| Formula | Symmetry | Method | C$_{44}$ [GPa] | VRH Poisson's ratio | Aggregate compressional wave velocity V$_P$ [km/s] | Polycrystalline transverse sound velocity [km/s] | θ$_D$ from elastic constants [K] |
|---|---|---|---|---|---|---|---|
| trigonal Sc$_2$MnCo$_3$ | P-3m1 | PET-OMat-S (machine-learned potential) | 57.64 | 0.291 | 5.605 | 3.045 | 419.8 |